Formula	Symmetry	System	Method	Result
PdCuIn	P3m1	on the lattice of AgCuIn	GGA-PBE	average nearest-neighbor distance 2.759 Å; mean Pd-site bond distance (CN = 14) 3.022 Å
PbHgSe2	-	freestanding sheet, isotropic in-plane strain of +0.75%	HSE03	calculated electronic band gap 0.8 eV